DFT results

* ScBiO$_{3}$ (P2$_{1}$/c, No. 14), (001) surface, 11.3 Å thick film: HSE06 calculated band gap 4.14 eV
* InBi (P4/nmm, No. 129), (101) surface, 10.4 Å thick film: PBEsol mean distance to the nearest neighbour 3.080 Å, distance between the film's outermost nuclei 8.024 Å, shortest distance between two atoms 3.051 Å